| Crystal | Space group | Case | Theory | Remark | Result |
|---|---|---|---|---|---|
| Cu7Al | Fm-3m | Pb substituting for Al, 1 in 4 | r2SCAN+SOC | - | ΔE$_{sub}$ 2.16 eV |
| monoclinic Al1 In2 P1 Sb2 | Cm, monoclinic | Ga dopant on an Al site (next to 2 P and 2 Sb), 1/6 substitution | PET-MAD-S 1.6 (machine-learned potential) | - | ΔE$_{sub}$ 0.29 eV |
| hexagonal Al2 Ga1 Ge1 La2 | P$\bar{6}$m2, hexagonal | - | PET-OMAD-S (machine-learned potential) | - | C$_{44}$ 48.68 GPa; Voigt-Reuss-Hill Poisson ratio ν$_{VRH}$ 0.230; v$_{L}$ (polycrystal) 4.677 km/s; isotropic aggregate V$_{S}$ 2.770 km/s; Debye temperature from elastic constants 320.2 K |
| rhombohedral Ga1 Rh2 Sc4 | R$\bar{3}$m, rhombohedral | - | hybrid DFT (HSE06) | - | average DOS within approximately ±0.4 eV of the Fermi level 0.415 states/eV per atom |
| orthorhombic Ca3 Ge4 Pt2 Rh2 | Immm, orthorhombic | neutral Pt vacancy, relative to the pure elements, supercell of 33 atoms | WC | doubtful: it includes the strain energy of another functional's geometry | ΔE$_{f}$ 1.77 eV |
| monoclinic Cu1 Ga5 Pd6 | P2/m, monoclinic | - | DFT-PBEsol | - | cell volume per atom 14.1 A^3/atom |
| Ca4Al2N | I41/amd | (110) surface, 8.5 Å film | DFT (LDA) | doubtful: it includes the strain energy of another functional's geometry | surface energy 1.02 J m-2 |
| BaO (barium oxide) | - | (10$\bar{1}$0)-oriented slab, about 8 Å thick, with lead in place of the outermost barium | DFT-PBEsol | - | nearest-neighbor distance averaged over all atoms 2.453 Å; z$_{max}$ − z$_{min}$ of the atomic positions 4.911 Å; distance from a substituent to the closest unsubstituted atom of the slab 2.454 Å |
| (0001)-oriented hexagonal Ba3 Mn1 N3 surface | P6$_{3}$/m, hexagonal | d$_{slab}$ = 10.9 Å | DFT-PBEsol | - | workfunction 2.24 eV |
| (0 0 1)-oriented orthorhombic Ga1 Rh5 Y6 surface | Immm, orthorhombic | d$_{slab}$ = 21.7 Å | HISS | - | workfunction 3.36 eV |
| orthorhombic Pd1 Rh2 Y5 | Fmmm, orthorhombic | neutral Pd-on-Rh antisite defect, relative to the pure elements, supercell of 32 atoms | hybrid DFT (HSE06) | doubtful: it includes the strain energy of another functional's geometry | ΔE$_{f}$ 0.16 eV |
| monoclinic Nb2 Pd1 S2 Se4 | C2/m, monoclinic | - | r2SCAN+rVV10 | - | unit-cell edge length a 12.37 Å; lattice parameter b 3.340 Å; c-axis length 10.16 Å |